DFT results

| Compound | Symmetry | Theory | Result | experiment |
|---|---|---|---|---|
| CsNbF6 | R-3 | r2SCAN | density 3.90 g/cm³; energy above the lowest-energy combination of other phases -39 meV atom⁻¹; crystal binding energy relative to isolated atoms 4.98 eV atom⁻¹ | - |
| half-Heusler ScPdBi | - | r2SCAN | density 8.84 g/cm³; energy above the lowest-energy combination of other phases -148 meV atom⁻¹; crystal binding energy relative to isolated atoms 4.38 eV atom⁻¹ | - |
| BeHfF6 | R-3 | rev-vdW-DF2 | density 5.20 g/cm³; energy above the lowest-energy combination of other phases 111 meV atom⁻¹ | - |
| EuCl2 | Pnma | r²SCAN+rVV10 | density 5.03 g/cm³; crystal binding energy relative to isolated atoms 4.51 eV atom⁻¹ | density = 4.856 g/cm³ (PbCl2 type, 298 K, X-ray diffraction) |
| ordered Na0.5Li0.5VO3 | C2/c | r²SCAN+rVV10 | density 3.10 g/cm³; energy above the lowest-energy combination of other phases 1 meV atom⁻¹; crystal binding energy relative to isolated atoms 5.51 eV atom⁻¹ | - |
| Pt2CuAg | P-3m1 | PBEsol | density 16.03 g/cm³; electronic density of states at the Fermi level N(EF) 0.40 per eV per atom | - |
| TeI | C2/m | r²SCAN+D4 | density 4.67 g/cm³; energy above the lowest-energy combination of other phases 106 meV atom⁻¹ | TeI (β, C2/m): density = 5.56 g/cm³ (single crystal, X-ray density, X-ray diffraction) |
| Mg3Pt2 | P6/mmm | r²SCAN+rVV10 | density 5.46 g/cm³; crystal binding energy relative to isolated atoms 3.92 eV atom⁻¹; electronic density of states at the Fermi level N(EF) 0.236 per eV per atom | - |
| UTc3C | Pm-3m | PBEsol | density 12.90 g/cm³; electronic density of states at the Fermi level N(EF) 0.50 per eV per atom | - |
| NbSbS2 | P-6m2 | vdW-DF-cx | density 5.64 g/cm³; energy above the lowest-energy combination of other phases 13 meV atom⁻¹; electronic density of states at the Fermi level N(EF) 0.22 per eV per atom | - |
| La4Ac | R-3m | r²SCAN+rVV10 | density 6.89 g/cm³; crystal binding energy relative to isolated atoms 4.14 eV atom⁻¹ | - |
| Nd4Ti7O20 | P2/c | r2SCAN | density 5.06 g/cm³ | - |
| β-Mg2P2O7 | C2/m | r2SCAN | density 3.15 g/cm³; energy above the lowest-energy combination of other phases -20 meV atom⁻¹; crystal binding energy relative to isolated atoms 5.50 eV atom⁻¹ | Mg2P2O7 (monoclinic, P21/c): density = 3.06 g/cm³ |
| KGe2H | P63mc | r2SCAN | density 3.52 g/cm³; energy above the lowest-energy combination of other phases 17 meV atom⁻¹; crystal binding energy relative to isolated atoms 2.90 eV atom⁻¹ | - |
| NaBe2(BO3)F2 | R-3c | r²SCAN+rVV10 | density 2.70 g/cm³; energy above the lowest-energy combination of other phases 18 meV atom⁻¹; crystal binding energy relative to isolated atoms 5.84 eV atom⁻¹ | - |
| Ca3La3(BO3)5 | P63mc | r2SCAN | density 4.50 g/cm³; energy above the lowest-energy combination of other phases -11 meV atom⁻¹; crystal binding energy relative to isolated atoms 6.79 eV atom⁻¹ | - |